First-principles data

| Crystal | Case | Method | Remark | Oxygen K-edge absorption threshold shift ΔE relative to the same atom in the absence of the defect [eV] | Shift in the center of gravity of the O K-edge absorption relative to the same atom without the defect [eV] |
|---|---|---|---|---|---|
| amorphous indium-gallium oxide (1:5 In:Ga) | O atom (neighbours Ga at 1.81 Å (which has 4 O), Ga at 1.84 Å (4 O), Ga at 2.04 Å (3 O); 2.94 Å from the defect) at an O vacancy (charge 0; the missing O was bonded to 4 Ga; nearest metals Ga at 1.5 Å, Ga at 2.0 Å, Ga at 2.3 Å, Ga at 2.4 Å and Ga at 3.3 Å) | r2SCAN with half a core hole | such values missed their lab check; a learned potential made the glass | -1.06 | -0.49 |
| a-InGaZnO4 model prepared by cooling at 270 K/ps | O atom (neighbours Zn at 1.92 Å (which has 4 O), Zn at 2.08 Å (4 O), In at 2.16 Å (5 O), In at 2.28 Å (5 O); 3.24 Å from the defect) at an O vacancy (charge +2; the missing O was bonded to 1 In, 1 Ga and 1 Zn; nearest metals In at 2.6 Å, Zn at 2.7 Å, Zn at 2.8 Å, Ga at 2.9 Å and In at 3.1 Å) | r2SCAN with a full core hole | such values missed their lab check; a learned potential made the glass; includes a lasting rearrangement of the glass | 0.39 | -0.11 |
| amorphous mixed oxide of indium, gallium and zinc in the atomic proportions 1:4:1 | O atom (neighbours Ga at 1.81 Å (which has 4 O), Ga at 1.90 Å (3 O), Ga at 2.04 Å (5 O); 2.89 Å from the defect) at an O vacancy (charge 0; the missing O was bonded to 1 In and 2 Ga; nearest metals Ga at 1.3 Å, Ga at 1.6 Å, In at 2.2 Å, In at 3.4 Å and Ga at 3.4 Å) | r2SCAN with a full core hole | such values missed their lab check; a learned potential made the glass | -0.08 | 0.10 |